{"compound": "(101)-oriented InRu4Sc5 surface", "space_group": "#123", "system": "6.3 Å film", "method": "GGA-PBEsol", "remark": "doubtful", "density of states within about 0.2 eV of the Fermi level [states/eV per atom]": 0.794}
{"compound": "Au8Cu2Mn", "system": "thin (110)-oriented layer, about 8 Å thick (on the ordered crystal's own axes), with Hg for the outermost Au", "method": "HSE06 hybrid DFT", "density of states within about 0.2 eV of the Fermi level [states/eV per atom]": 0.284, "largest spin moment on one atom [μB]": 4.535}
{"compound": "(101)-oriented NiPt4V5 surface", "space_group": "#123", "system": "10.5 Å film", "method": "GGA-PBEsol", "density of states within about 0.2 eV of the Fermi level [states/eV per atom]": 1.287}
{"compound": "Pt3S5Te", "space_group": "#8", "method": "r²SCAN+D3(BJ)", "density of states within about 0.2 eV of the Fermi level [states/eV per atom]": 0.063}
{"compound": "GeSi5VW2", "space_group": "#42", "method": "r2SCAN meta-GGA", "density of states within about 0.2 eV of the Fermi level [states/eV per atom]": 0.308}
{"compound": "MgMnAu2", "space_group": "P4/mmm", "system": "(110) surface, 9.1 Å film", "method": "HSE06 hybrid DFT", "density of states within about 0.2 eV of the Fermi level [states/eV per atom]": 0.347, "spin polarisation near the Fermi level [%]": -3.84, "largest spin moment on one atom [μB]": 4.560}
{"compound": "Ca3CuPd", "space_group": "#11", "method": "HSE12s+SOC", "density of states within about 0.2 eV of the Fermi level [states/eV per atom]": 0.414}
{"compound": "Ag2AuS2", "space_group": "#139", "method": "HSE06 hybrid DFT", "density of states within about 0.2 eV of the Fermi level [states/eV per atom]": 0.180}
{"compound": "LaRuIn4", "system": "(001) film, about 15 Å thick (on the ordered crystal's own axes)", "method": "vdW-DF-cx", "remark": "doubtful: the average over energy may be far from the value at the Fermi level itself, and can even change the other way", "density of states within about 0.2 eV of the Fermi level [states/eV per atom]": 0.532}
{"compound": "(110)-oriented Au5Pd4 surface", "space_group": "#139", "system": "12.0 Å film", "method": "HISS", "density of states within about 0.2 eV of the Fermi level [states/eV per atom]": 0.249}
{"compound": "TaCu5", "space_group": "P4/mmm", "system": "(110) surface, 5.7 Å film", "method": "DFT-LDA", "remark": "doubtful", "density of states within about 0.2 eV of the Fermi level [states/eV per atom]": 0.515}
{"compound": "Ti4Nb4Ir", "space_group": "I4/mmm", "system": "(100) surface, 9.6 Å film", "method": "DFT-LDA", "density of states within about 0.2 eV of the Fermi level [states/eV per atom]": 1.179}